Calculated properties

Cmcm Fe3Al2Si4(001) on Pnma MoO3(100) was studied in r²SCAN+rVV10 (remark: this method failed a lab check: work of separation), where its ideal work of separation (W_sep) equals 2.05 J/m2. a LiO (11-20) (P6_3/mmc)/Te (10-10) (P3_121) stack was studied in r²SCAN+rVV10, where its ideal work of separation (W_sep) equals 0.37 J/m2, its minimum distance across the interface d_min equals 2.77 Å and its interface dipole (ID) equals -0.46 eV. a Ta2GaC (0001) (P6_3/mmc)/SnNb2O6 (100) (C2/c) stack was studied in r²SCAN+rVV10 (remark: this method failed a lab check: work of separation), where its ideal work of separation (W_sep) equals 1.14 J/m2. Within DFT (r2SCAN), the interface between largely disordered OsZr and a-ZrO2, interfacial oxygen 7 nm⁻² (remark: a learned potential made the glass; this method failed its lab check) is found to have an eWF of 3.698 eV.